Calculated properties

## β-Ga2O3 (C2/m), Be on Ga's site next to Zr on Ga's site, charge 0, on the Ga site with 4 O at 1.84 to 1.87 Å and the Ga site with 6 O at 1.94 to 2.08 Å
r2SCAN meta-GGA results
remark: such values missed their lab check, which had only other elements
ΔE_B(Ga 2p) w.r.t. perfect bulk (initial-state approx., 1 atom, 2.7 Å from defect center): 0.09 eV
ΔE_B(Ga 2p) w.r.t. perfect bulk (initial-state approx., 1 atom, 2.8 Å from defect center): 0.14 eV
gallium 2p initial-state core-level shift (CLS) in binding energy with respect to the pristine crystal, for the one atom with the lower value among 2 inequivalent types 3.9 Å from the center of the defect: -0.15 eV
initial-state ΔE_B(Ga 2p) w.r.t. perfect crystal (one atom at r = 3.9 Å from defect center, higher-valued of 2 site types at this r): 0.17 eV
ΔE_B(Ga 2p) w.r.t. perfect bulk (initial-state approx., 1 atom, 4.1 Å from defect center): -0.10 eV
ΔE_B(Ga 2p) w.r.t. perfect bulk (initial-state approx., 1 atom, 4.3 Å from defect center): 0.13 eV